r²SCAN+D3(BJ) gives ordered InAs0.5Sb0.5 (P4/nmm, no. 129) (remark: doubtful) a DOS within ~0.2 eV of EF of 0.313 states/eV per atom.

LDA predicts that Ag2Zn2AlGaSe6 (P1, no. 1) (remark: doubtful: the gap is so narrow that the bands may be crossed or inverted) has a theoretical electronic band gap of 0.10 eV.

PET-OMat-S (machine-learned potential) gives In2Ga3P4As (Cm, no. 8) a formation energy per atom of -0.31 eV/atom.

HISS gives Ni2PdSn4 (C2/m, no. 12) a DOS within ~0.4 eV of EF of 0.258 states/eV per atom.

AM05 predicts that the (100) facet of Fe4Pd4Ni5 (I4/m, no. 87) (4.7 Å film) has a workfunction of 4.28 eV.

PBEsol gives the (110) facet of VIrAl2 (Fm-3m, no. 225) (6.4 Å film) a surface energy of 2.12 J m⁻².

PBEsol predicts that Cr(Al) in fluorite-type platinum dialuminide (Fm-3m, no. 225) (1 in 16) has an energy of substitution of 2.00 eV.

vdW-DF-cx predicts that the (100) surface of BaLaNO (Pca21) (11.1 Å film) has an ionization potential (IP) of 1.57 eV.

MACE-MPA-0 (machine-learned potential) gives a neutral Zn-on-Sc antisite in ScPt2Zn2Ga2 (R-3m) (28-atom cell, from the pure elements) a formation enthalpy of 2.00 eV.

rev-vdW-DF2 gives CaInGe (P63/mmc) a DOS within ~0.4 eV of EF of 0.215 states/eV per atom, a Hill shear modulus of 23.38 GPa, a modulus of elasticity (Hill average) of 59.07 GPa, a stiffness matrix element C11 of 79.98 GPa, a stiffness matrix element C12 of 39.55 GPa and a stiffness matrix element C13 of 27.12 GPa.

r2SCAN gives Cr2PtRh5 (Fmm2) (close pair) a shortest Pt–Pt distance of 2.714 Å.

r2SCAN predicts that a neutral Rb vacancy in CsRbCdHgSb2 (P3m1) (24-atom cell) (remark: doubtful) has a total spin moment ms of the cell of 0.333 μ_B and a maximum site-projected spin moment of 0.037 μ_B.

PBEsol+DMFT predicts that the (110) facet of Cs2TlMnCl6 (Fm-3m, no. 225) (7.5 Å film) has a largest lasting magnetic moment of any d shell in the paramagnetic regime of 4.042 μ_B and a largest instantaneous d-shell magnetic moment of 4.131 μ_B.

HSE06 predicts that NaAgC2 (P4/mmm, no. 123) has a unit-cell edge length a of 3.783 Å, a lattice parameter c of 5.327 Å, a mass density of 3.374 g cm⁻³, a mean nearest-neighbour (NN) spacing of 1.816 Å and an average nearest-neighbor distance around Ag (CN = 2) of 2.046 Å.

MGGAC gives the (10-10) surface of LaPdCd (P-62m) (13.2 Å film) a DOS within ~0.2 eV of EF of 0.812 states/eV per atom.

When bulk PbSnS2 (Pnma) is measured, the optical gap is 1.05 eV. BEEF-vdW gives a sheet of PbSnS2 (P21/c) (3 layers) a theoretical electronic band gap of 1.34 eV.